DFT results

gas-phase ligand exchange Mo(CH2CHCH2)Cp(CO)2 + Zn(C2H5)2 → Mo(C2H5)Cp(CO)2 + Zn(CH2CHCH2)(C2H5) by PBE0-D3(BJ)//ωB97X-D3(BJ) (remark: not checked against measurements) => transition-state enthalpy at 298 K (relative to the separated reactants, singlet path, step 2 of 2) 112.7 kJ/mol